DFT results

Compound	Symmetry	Case	Theory	Remark	Result
the reaction C2H6* → 2 CH3* on Cu(111)	-	-	RPBE//rev-vdW-DF2	not checked against measurements	surface reaction energy ΔE, each adsorbate in its own cell 1.65 eV
(0001) surface of wurtzite CoO bearing 5.7 bridging OH groups per square nanometre, representing cobalt native oxide	-	(dimethylamino)trimethylsilane adsorbed, in-plane cell area 1.40 nm², pressure of the gas 10 Pa	transition-state theory on HSE06-D3(BJ)//r²SCAN+rVV10	not checked against measurements	log10(equilibrium coverage) of the molecularly adsorbed species at 250 °C, as a fraction of sites and with reactions neglected -6.6
180° DW on (10-10) in wurtzite-type AlN	-	(10-10) inversion domain boundary, IDB* structure, εxx = εyy = -1% with z ∥ c	r²SCAN+rVV10	not checked against measurements; small changes of the gap are unreliable	calculated energy band gap (of a single domain, on the supercell's k-mesh) 5.11 eV; calculated energy band gap (with the walls, on the supercell's k-mesh) 4.98 eV; valence band edge relative to the single-domain value 0.10 eV; conduction-band edge shift relative to a single domain -0.03 eV
4H-SiC	P63mc	interstitial Fe, 4H polytype, charge +1, spin 3/2, about C3v symmetry, nucleus: Si with 4 C at 1.88 to 1.90 Å, 3.87 Å from the atom with the most spin, mean of 3 alike	DFT-HSE06	-	∫(ρ↑ − ρ↓) dV over the atom's Voronoi cell 0.010 electrons; PAW-sphere s spin population of the atom 0.002 electrons; local p-channel spin population (PAW-sphere projection) 0.003 electrons; d-projected spin magnetization within the atom's PAW sphere 0.001 electrons
low-density amorphous structure of InGaZnO4 at 4.75 grams per cubic centimetre	-	O atom (bonded to 1 In, 1 Ga and 1 Zn; 3.05 Å from the defect) at interstitial H (charge -1; as H on metal; nearest metals Ga at 1.5 Å, Ga at 3.2 Å and In at 4.0 Å)	HSE06 on r²SCAN geometries	such values missed their lab check; a learned potential made the glass; usually not the lowest form at this charge	¹⁷O quadrupole coupling constant (C_Q) 6.00 MHz
adlayer of RuCp on Ru(10-11)	-	in-plane cell area 1.59 nm²	rev-vdW-DF2	-	Φ(θ = 2.5 nm⁻²) 4.18 eV; Bader net charge per adsorbed species (mean) at 2.5/nm² 0.01 e; Φ(θ = 3.2 nm⁻²) 4.10 eV; Bader net charge per adsorbed species (mean) at 3.2/nm² -0.02 e; Φ(θ = 3.8 nm⁻²) 4.00 eV; Bader net charge per adsorbed species (mean) at 3.8/nm² -0.04 e
clean Rh(111) surface	-	O atom (bonded to C; O-C 1.19 Å) of intact adsorbed dicobalt hexacarbonyl tert-butylacetylene, coverage 1.01 × 10¹⁴ cm⁻²	r²SCAN ΔSCF on r²SCAN+rVV10 geometries	not checked against measurements; at best metastable, as a reacted form is lower	core-level O 1s binding-energy shift (relative to O bonded to C in gaseous CCTBA, after adding the adsorbate-free surface's work function) -3.09 eV; initial-state part of the O 1s shift (relative to O bonded to C in gaseous CCTBA, after adding the adsorbate-free surface's work function) -0.29 eV; final-state (screening) part of the O 1s shift (relative to O bonded to C in gaseous CCTBA, after adding the adsorbate-free surface's work function) -2.80 eV
amorphous MgSiO3	-	reaction Si-O + H2O → Si-OH + H-O of one molecule with one Si-O bond, at one 1.62 Å bond picked as typical, with the attacked Si bonded to 4 O, and the leaving O to 1 Si and 2 Mg at angles of 98° and 130° to the bond, in the product	r²SCAN+rVV10	a learned potential made the glass; other bonds change too; the attacked bond doesn't fully break	distance between the attacked Si and the leaving O 1.76 Å; distance of the molecule's oxygen atom from the attacked silicon atom 1.82 Å; distance between the O of the molecule and the transferred H 3.15 Å; leaving O–transferred H separation 1.00 Å
B2 ScAg	Pm-3m	r²SCAN geometry	r²SCAN with spin–orbit coupling	-	G/A (ballistic) across (001) 0.677 ×10¹⁵ S/m²; G/A (ballistic) across (110) 0.759 ×10¹⁵ S/m²; G/A (ballistic) across (111) 0.801 ×10¹⁵ S/m²
LuPdIn	P-62m	(0001) single crystal, in-plane transport perpendicular to [11-20], fully diffuse surface scattering (p = 0)	r²SCAN + a Boltzmann size-effect model	not checked against measurements; its bulk resistivity comes from a calculation that missed its lab check; the phonons aren't converged	295 K resistivity of a square nanowire, 5 nm × 5 nm cross-section 98.5 micro-ohm cm; 295 K resistivity of a square nanowire, 10 nm × 10 nm cross-section 76.6 micro-ohm cm; 295 K resistivity of a square nanowire, 20 nm × 20 nm cross-section 65.8 micro-ohm cm
methylated amorphous SiO2 (a model of SiOCH), with 2.8 Si-CH3 and 1.4 OH per nm², carrying the product of O-H* + Ru(EtCp)2 → O-Ru(EtCp)* + EtCpH	-	H2 adsorbed, 1.45 nm² cell, gas at 10 Pa	transition-state theory on ωB97M-V//r²SCAN+rVV10	not checked against measurements; one patch of a glass that a learned potential made; the precursor's own reaction is doubtful; the slab may have a lower form	log10(equilibrium coverage) of the molecularly adsorbed species at 250 °C, as a fraction of sites and with reactions neglected -6.3
Cu_Si at the Σ11 (113)[1-10] symmetric tilt grain boundary in CaF2-type NiSi2	-	areal solute density 1/0.72 nm⁻²	DFT-PBEsol	not checked against measurements	Rice-Wang change in work of separation per solute atom, solute at its most stable site on either fracture surface (negative if embrittling) 0.59 eV
amorphous 1:1:4 indium-gallium-zinc oxide	-	Zn atom (with a share of the trapped electrons; neighbours O at 1.99, 1.99 and 2.17 Å; nearest metal Ga at 2.51 Å; 1.54 Å from the defect) at an O vacancy (charge 0; the missing O was bonded to 1 Ga and 2 Zn; nearest metals Zn at 1.5 Å, Ga at 1.6 Å, Zn at 1.8 Å, Zn at 3.4 Å and In at 3.6 Å)	HSE06 on r²SCAN geometries	such values missed their lab check; a learned potential made the glass; the sign means little, as η is near 1	⁶⁷Zn NQCC (C_Q) 18.6 MHz; η (EFG) 0.97
amorphous Al2O3 surface bearing 7.2 OH groups per nm²	-	reaction [C5H7O2]* + Hf(NMe2)4 → NMe2* + [C5H7O2]Hf(NMe2)3* (Hf(NMe2)4 = tetrakis(dimethylamido)hafnium) at a full inhibitor layer of acetylacetone (enol) (bound by Hacac + OH* → C5H7O2* + H2O; 3.6 per nm²), less one molecule per cell,, in-plane cell area 1.11 nm², pressure of the gas 10 Pa	transition-state theory on r²SCAN+rVV10	not checked against measurements; an unconfirmed saddle; one patch of a glass that a learned potential made; the slab has a lower form; with estimated vibrations	log10 of the first-order pre-exponential factor for reaction of the adsorbed species in s⁻¹ at 250 °C 7.6; lg(k/s⁻¹) for the reaction starting from the adsorbed state, 250 °C -15.6
gaseous CdH2	-	name: cadmium dihydride	ωB97M-V without VV10//ωB97X-D3(BJ)	-	μ 0.00 D
an extra Cu atom in amorphous SiOₓ with x = 1.75	-	charge 0, mean over cells' lowest sites	DFT-r2SCAN	not checked against measurements; the glass is a bond-switching model	solution energy referenced to bulk Cu 3.20 eV; E_sol vs. isolated Cu atom -0.69 eV